DFT results

Within PET-OMat-S (machine-learned potential), MgCdY6Al4 [P4/mmm] (1 + 1 superlattice) is found to have a C44 of 57.47 GPa, a VRH Poisson's ratio of 0.277, a longitudinal acoustic velocity (polycrystalline average) of 4.688 km/s, a transverse acoustic velocity v_T in polycrystalline form of 2.602 km/s and a θ_D from the mean sound velocity of 297.0 K.
monoclinic As1 Mg1 Sb1 Sn1 [Cc] was studied in DFT (r2SCAN), where its cell volume per atom equals 31.0 Å³/atom.
rhombohedral Co3 Ni3 Ru2 Ta2 Ti2 [R3m] (2/2 superlattice) was studied in MACE-MPA-0 (machine-learned potential), where its E_form equals -0.27 eV atom⁻¹.
orthorhombic B3 Nb2 [Cmcm] was studied in DFT (r2SCAN), where its density of states within about 0.4 eV of the Fermi energy equals 0.272 states/eV per atom.